Compound  Symmetry  Theory  Lowest zone-center optical phonon frequency (negative if imaginary) [cm⁻¹]
LaCu2Ge2  I4/mmm  MACE-MPA-0 (machine-learned potential)  19.88